{"formula": "N2H8PtCl6", "sg": "No. 225", "xc": "r²SCAN + spin-orbit coupling", "valence spin splitting [meV]": 0.00, "valence spin splitting coefficient α [eV Å]": 0.00, "conduction spin splitting [meV]": 0.00, "conduction spin splitting coefficient α [eV Å]": 0.00}
{"formula": "AuPtZr", "sg": "No. 63", "xc": "r²SCAN", "interband ε2 (3 eV)": 15, "interband ε2 (5 eV)": 16}